Computed values

We ran r²SCAN+U+rVV10 on CrKCl₃ (space group C2/c) and found that its total magnetic moment per atom is 0.00 μB/atom.